First-principles data

compound & space group & case & method & remark & result \\
\hline
zinc hexafluorotitanate & R$\bar{3}$, no. 148 & self-trapped hole (STH) & r²SCAN & - & trapping energy 1.22 eV; level above valence band 2.66 eV; distortion energy 1.44 eV; hopping barrier 0.53 eV \\
BaPd$_2$S$_4$ & P2$_1$/m, no. 11 & H$_{i}$, in the growth regime where the defect forms most readily & r2SCAN with HSE06 band edges & further charges may be stable & formation energy with Fermi level in mid gap 1.10 eV \\